WCoP (Pnma, no. 62), [010]–[001] shear strain: +3.6%; DFT-LDA; density of electronic states g(E) within roughly 0.4 eV on either side of the Fermi level 0.612 states/eV per atom
Ru₅HfN₆ (P6̄m2, no. 187); WC; density of electronic states g(E) within roughly 0.4 eV on either side of the Fermi level 0.465 states/eV per atom
InB₂P₃ (Cmcm, no. 63); DFT-LDA; density of electronic states g(E) within roughly 0.4 eV on either side of the Fermi level 0.166 states/eV per atom
W₃NbSe₈ (Imm2, no. 44), [001]–[010] shear strain: +3%; GFN1-xTB (tight binding); density of electronic states g(E) within roughly 0.4 eV on either side of the Fermi level 0.358 states/eV per atom
TaV2ReS8 (P2/m); r²SCAN+D3(BJ); density of electronic states g(E) within roughly 0.4 eV on either side of the Fermi level 0.561 states/eV per atom
Ta₃GeO₈ (I4̄2m, no. 121); GGA-PBEsol (remark: doubtful); density of electronic states g(E) within roughly 0.4 eV on either side of the Fermi level 0.330 states/eV per atom
Cu₃S₄ (Fd3̄m, no. 227), in the Co₃S₄ lattice; WC; density of electronic states g(E) within roughly 0.4 eV on either side of the Fermi level 0.682 states/eV per atom
TaTiO₄ (Cmc2₁, no. 36); GGA-PBE; density of electronic states g(E) within roughly 0.4 eV on either side of the Fermi level 0.307 states/eV per atom; spin polarisation in the vicinity of the Fermi level 76.83 %; maximum local spin moment 0.841 μ_B